{"formula": "α-cristobalite SiO2(101) slab with 4.9 single Si–OH groups per square nanometer of surface", "case": "reaction O-H* + Nb(NtBu)(NEt2)3 → O-Nb(NtBu)(NEt2)2* + HNEt2 (first ligand exchange), slab area 1.63 nm² per cell", "xc": "r²SCAN+rVV10", "energy of the slab's highest occupied state with respect to vacuum prior to reaction [eV]": -8.31, "lowest unoccupied eigenvalue of the slab prior to the step (E_vac = 0) [eV]": -1.60, "E_HOMO − E_vac of the slab after the reaction step with any gaseous product removed [eV]": -5.22, "lowest unoccupied eigenvalue of the final-state slab (E_vac = 0, any gas-phase product removed) [eV]": -1.37}
{"formula": "Si0.5Ge0.5(100)-(2×1), with one Cl on each dimer atom", "case": "etch step (*Ge)GeCl3 + HCl(g) → *GeH + GeCl4(g) (HCl breaking the last Ge-Ge back bond; once the site has reacted with 2 Cl2), at the Ge that starts bonded to Cl at 2.17, Cl at 2.17, Cl at 2.18 and Ge at 2.57 Å, whose 2.57 Å bond breaks, 1.22 nm² cell", "xc": "r²SCAN+rVV10", "remark": "includes the strain of a crowded layer; its k-points omit Γ, so the gap may be too wide; one random arrangement of the alloy", "energy of the highest occupied state of the initial slab, referenced to vacuum [eV]": -6.58, "vacuum-referenced lowest unoccupied eigenvalue of the slab prior to the step [eV]": -5.01}
{"formula": "(0001) surface of β-Si3N4 covered with NH2 (6.0 nm⁻²) and NH (6.0 nm⁻²)", "case": "reaction Ga-N-H* + BCl3 → Ga-N-BCl2* + HCl (next cycle's ligand exchange; following N-H* + GaMe3 → N-GaMe2* + CH4 and then N-GaMe2* + NH3 → N-GaMe(NH2)* + CH4 and then N-GaMe(NH2)* + NH3 → N-Ga(NH2)2* + CH4; the grafted Ga is bonded to one N and one NH2 of the surface), slab area 1.50 nm² per cell", "xc": "r²SCAN+rVV10", "energy of the slab's highest occupied state with respect to vacuum prior to reaction [eV]": -4.48, "lowest unoccupied eigenvalue of the slab prior to the step (E_vac = 0) [eV]": -0.73, "outward dipole moment of the cell at the transition state relative to the unreacted surface [e Å]": -1.42}
{"formula": "hydroxylated α-Al2O3(0001) surface bearing 15.3 bridging OH per nm²", "case": "reaction O-H* + In(NMe2)3 → O-In(NMe2)2* + HNMe2 (first ligand exchange), slab area 1.37 nm² per cell", "xc": "r²SCAN+rVV10", "E_HOMO − E_vac of the slab after the reaction step with any gaseous product removed [eV]": -4.44, "lowest unoccupied eigenvalue of the final-state slab (E_vac = 0, any gas-phase product removed) [eV]": -1.05, "reaction-induced change in the cell's outward surface dipole, with any gaseous byproduct removed, relative to the surface before the step [e Å]": -0.36}